Computed values

Q: What does LDA give for stannite HgCu2GeS4 (remark: doubtful: it includes the strain energy of another functional's geometry)?
A: The energy of formation is -0.39 eV per atom.

Q: What does r2SCAN+D3(BJ) give for Zr2SrCa2O7 (#139)?
A: The energy of formation is -3.47 eV per atom.